Q: What does r2SCAN give for Ni2Cu2Zn3Sn(01-18) surface (R-3m, No. 166) (remark: on (01−18), next to Cu and Ni, at a higher saddle than the lowest, with the bond at 1.25 Å)?
A: The transition-state energy for splitting H2 in r2SCAN is -0.03 eV.